Task: estimate the ωB97M-V//ωB97X-D3(BJ) result for the gas-phase dissociative electron attachment e⁻ + NiF(dmap) → NiF + dmap⁻ (dmap: 1-dimethylamino-2-propoxo) (remark: not checked against measurements).
Answer: thermochemical onset at 0 K 2.75 eV

Q: What does r2SCAN+rVV10 give for the band of the bend of CH bonded to two C and Hf (mixed with the C-C stretch of CH bonded to two C and Hf; the highest in wavenumber of 5 such; one mode per cell) at the reacting site after the step N-H* + Hf(MeCp)2Me(OMe) → N-Hf(MeCp)2(OMe)* + CH4 on β-Si3N4(0001) with 6.0 NH2 and 6.0 NH per nm² (1.5 nm² cell) (remark: such values missed their lab check in r2SCAN+rVV10; the product may have lower forms)?
A: The harmonic vibrational frequency is 1534 cm^-1 and the harmonic wavenumber after deuteration (H → D) is 1490 cm^-1.

Q: What does HSE06 give for an O vacancy (charge +1; the missing O was bonded to 1 In, 2 Ga and 1 Zn; nearest metals Ga at 1.7 Å, Zn at 1.9 Å, In at 2.5 Å, Ga at 2.7 Å and Ga at 3.0 Å) in non-crystalline In–Ga–Zn oxide with [In]:[Ga]:[Zn] = 1:3:6 (remark: not checked against measurements; a learned potential made the glass; it may ionize in a larger cell)?
A: The relative energy referenced to the average of the two adjacent charge states (if positive, not stable at any Fermi level) is 0.95 eV.

Task: estimate the r2SCAN+rVV10 result for the reaction O-H* + HfCl4 → O-HfCl3* + HCl at a full inhibitor layer of aniline (bound by aniline + OH* → C6H6N* + H2O; 4.2 per nm²), less one molecule per cell, on Cu2O(100) with 5.6 bridging OH per nm² (a model of copper's native oxide) (1.43 nm² cell) (remark: not checked against measurements).
Answer: transition-state energy referenced to the reactants at infinite separation -0.54 eV, activation barrier from the adsorbed state 0.84 eV, change in transition-state energy due to the inhibitor (inhibited − uninhibited, most favorable site on each) 0.38 eV, ΔEr for forming the adsorbed products from the non-interacting reactants -0.75 eV and ΔEr for non-interacting reactants going to non-interacting products -0.58 eV

Q: What does RPBE//rev-vdW-DF2 give for the reaction Pt(cyclo[CH2CH2CHCHCH2CHCHCH])* → Pt* + cyclo[CH2CH2CHCHCH2CHCHCH]* on Si-terminated PtSi(011) (axes b < a < c) (remark: this method puts whole depositions too far uphill; the surface itself rearranges)?
A: The ΔE_rxn (species adsorbed separately) is 0.81 eV.

Q: What does HSE06 on r2SCAN geometries give for an O atom (bonded to 2 In and 1 Zn at 1.86 to 2.12 Å) in non-crystalline In–Ga–Zn oxide with [In]:[Ga]:[Zn] = 2:1:1 (defect-free, melt-quenched sample 6) (remark: such values missed their lab check; a learned potential made the glass)?
A: The ¹⁷O quadrupole coupling C_Q (eQV_zz/h) is 3.25 MHz.

Q: What does r2SCAN give for SiO2 (P3121) (α-quartz structure, in compression along [2-1-10], other stresses relaxed)?
A: The elastic strain energy per atom under a compressive strain of 12% is 50.0 meV atom⁻¹, the elastic strain energy per atom under a compressive strain of 14% is 69.0 meV atom⁻¹, the elastic strain energy per atom under a compressive strain of 16% is 90.6 meV atom⁻¹, the elastic strain energy per atom under a compressive strain of 18% is 113.9 meV atom⁻¹, the elastic strain energy per atom under a compressive strain of 19% is 125.7 meV atom⁻¹ and the elastic strain energy per atom under a compressive strain of 20% is 137.1 meV atom⁻¹.

Q: What does HSE06 + Boltzmann transport with a constant relaxation time give for HgMg2 (Pnma) (r²SCAN geometry, b < a < c setting) (remark: the same calculation in r2SCAN missed its lab check on Hall coefficients for a constant mean free path; the mean Hall coefficient's sign depends on the scattering that is assumed)?
A: The ordinary Hall coefficient R0 at 295 K in a weak field parallel to a (negative for electron-like carriers) is 2.04 ×10⁻¹⁰ m³/C, the weak-field ordinary Hall coefficient at 295 K with the magnetic field along the b axis is -0.197 ×10⁻¹⁰ m³/C, the low-field ordinary Hall coefficient RH at 295 K for B ∥ c is 2.12 ×10⁻¹⁰ m³/C and the ordinary Hall coefficient R0 in the weak-field limit at 295 K, averaged over directions (negative for electron-like carriers) is 1.32 ×10⁻¹⁰ m³/C.

Task: estimate the a collision-limit estimate on CCSD(T)//PBE0-D3(BJ) result for the gas-phase reaction PbEt4 → PbEt3 + Et (remark: not checked against measurements).
Answer: log10 of the upper limit to the high-pressure-limit rate constant (s⁻¹) at 200 °C -4.9, log10 of the upper limit to the high-pressure-limit rate constant (s⁻¹) at 300 °C -0.6 and log10 of the upper limit to the high-pressure-limit rate constant (s⁻¹) at 400 °C 2.4

Q: What does r2SCAN-D4//ωB97X-D3(BJ) give for dissociative electron ionisation of an isolated CdO molecule (products: Cd, O⁺, 2 e⁻) (remark: not checked against measurements; the neutral has a lower form)?
A: The thermochemical onset at 0 K is 14.78 eV.

Q: What does RPBE//rev-vdW-DF2 give for HCO adsorbed on Mo(110) precovered with 7.1 F per nm² (1.12 nm² cell) (remark: the same calculation in rev-vdW-DF2 missed its lab check on clean surfaces; the layer rearranges into a higher form than its reference, and a lower one may exist)?
A: The E_form (ref. CH4(g), H2O(g), H2(g)) is 1.61 eV and the weakening of adsorption relative to the clean surface (positive if weaker) is 0.65 eV.

Task: estimate the HSE06 result for wurtzite-type AlN with zinc substituted on 4.17% and tantalum on 2.08% of the cation sites (zero stress, single Al45Zn2TaN48 SQS, monodomain state) (remark: the same calculation in r2SCAN+rVV10 missed its lab check).
Answer: piezoelectric charge constant d33 5.8 pm/V, piezoelectric charge constant d31 -2.4 pm/V, piezoelectric charge constant d15 -2.7 pm/V and thin-film piezoelectric coefficient d33,f along c, substrate-clamped 4.38 pm/V

Task: estimate the r2SCAN on r2SCAN+rVV10 geometries result for an F atom (bonded to S; one of 2 alike) of intact adsorbed SF4 on bare Ru(0001) (coverage 0.99 per nm²) (remark: at best metastable, as a reacted form is lower).
Answer: Bader charge on F in the ground state -0.64 e, Bader atomic charge q(F) in the core-hole final state, hole charge counted 0.01 e and gain in QTAIM electron population of the adsorbate due to the core hole (exaggerates the charge transfer) 0.72

Task: estimate the r2SCAN result for an O atom (bonded to 3 In and 1 Ga; to 2 In and 1 Ga without the defect; 2.58 Å from the defect) at an O vacancy holding one H (charge +1; as H on metal; the missing O was bonded to 2 Ga and 1 Zn; nearest metals Ga at 1.8 Å, Ga at 2.0 Å, Zn at 2.7 Å, Zn at 2.9 Å and Zn at 3.2 Å) in amorphous phase of InGaZnO4 (3 K/ps quench) (remark: not checked against measurements; a learned potential made the glass; without the cell's charged background, about 0.2 eV higher per unit of positive charge; with the core hole its sign may differ).
Answer: O 1s binding energy shift without final-state effects, relative to the O average in the defect-free film 0.18 eV and initial-state ΔBE(O 1s) vs. the same atom without the defect 0.13 eV

Task: estimate the HSE06 ΔSCF on r2SCAN geometries result for the N_C–v_C center in diamond (carbon) (charge +1, atom: C with 1 N at 1.48 Å and 3 C at 1.53 to 1.55 Å, 1.5 Å from the defect) (remark: such values missed their lab check).
Answer: binding-energy shift of the C 1s photoemission peak from its position in the defect-free material 1.34 eV

Task: estimate the r2SCAN result for TiSi2 (Strukturbericht C54), (131) twin boundary, Ti on Si site (most stable site, one antisite atom per 0.73 nm², with a the shortest axis and c the longest).
Answer: smallest Ti-Si interatomic spacing involving the antisite atom 2.47 Å, nearest-neighbour Ti-Ti distance of the antisite atom 2.75 Å, Bader charge of the Ti antisite 1.12 e, local magnetic moment (Hirshfeld) on the Ti antisite atom 0.00 Bohr magnetons and Voronoi volume of the Ti antisite 15.0 Å^3

Task: estimate the B3LYP-D4/C-PCM result for the intermediate in the aqueous oxidation of the Si-Si bond of Si(SiH3)(SnH3)(OH)-SiH3 (a cluster model of SiGeSn) by HO2⁻ (3 further explicit waters, etchant at 1 mol/L, multistep oxidation; at this point: with the bond whole).
Answer: distance between the central Si and the leaving Si 2.345 Å

Q: What does LDA on PBEsol geometries give for random substitution of nickel by platinum in NiSi (nickel monosilicide) (Pnma) (3.1 defects per 100 lattice sites, i.e. 6% of the Ni sublattice)?
A: The electronic density of states at the Fermi energy, N(EF) is 0.27 states/(eV atom).

Task: estimate the optB88-vdW//rev-vdW-DF2 result for CH2CHOH adsorbed on the Ir(111) surface (remark: the same calculation in rev-vdW-DF2 missed its lab check).
Answer: adsorption energy E_ads (negative = bound) -1.46 eV and E_form (ref. CH4(g), H2O(g), H2(g)) 1.45 eV

Q: What does r2SCAN give for WSi2 (tungsten disilicide) (I4/mmm) (C11b structure, (010)[100] shear, all other stress components relaxed)?
A: The volume strain εV under 1.4% applied shear strain is 0.0 %, the volume strain εV under 3.5% applied shear strain is 0.1 %, the volume strain εV under 7% applied shear strain is 0.5 %, the volume strain εV under 10.5% applied shear strain is 1.2 % and the volume strain εV under 14% applied shear strain is 2.1 %.

Task: estimate the ωB97M-V//ωB97X-D3(BJ) result for gaseous ZrCl3(dmp) (name: trichloro(3-dimethylaminopropyl)zirconium) (remark: not checked against measurements).
Answer: vertical ionization energy 9.18 eV, adiabatic ionization energy 7.98 eV, EA (vertical) 0.42 eV, adiabatic electron affinity (AEA) 0.92 eV and E(neutral) − E(anion) at the anion's equilibrium geometry 1.28 eV

Task: estimate the optB88-vdW//r2SCAN+rVV10 result for an inhibitor layer of isopropanol (bound by iPrOH → C3H7O* + ½ H2) on clean (100)-oriented TiN surface (in-plane cell area 1.78 nm²) (remark: r2SCAN+rVV10 missed its lab check on layers' densities and losses; its electronic state is in doubt).
Answer: mean reaction energy of the molecules added between 0 and 0.6 per nm² -1.45 eV, mean reaction energy of the molecules added between 0.6 and 1.1 per nm² -1.57 eV, mean reaction energy of the molecules added between 1.1 and 1.7 per nm² -1.63 eV, mean reaction energy of the molecules added between 1.7 and 2.2 per nm² -1.67 eV, mean reaction energy of the molecules added between 2.2 and 2.8 per nm² -1.66 eV and mean reaction energy of the molecules added between 2.8 and 3.4 per nm² -1.66 eV

Task: estimate the scalar-relativistic ωB97M-V result for the isolated neutral Sr–Te diatomic system (lowest-energy spin-unrestricted solution found) (remark: unlike r2SCAN's).
Answer: net number of unpaired spins at a separation of 0.45 Å 2 and net number of unpaired spins at a separation of 1.4 Å 0.00

Task: estimate the HSE06 result for wurtzite-type AlN with strontium substituted on 4.17% and germanium on 4.17% of the cation sites (unstressed, disorder represented by a single Al44Sr2Ge2N48 quasirandom cell).
Answer: vL along c at constant D 10.39 km s⁻¹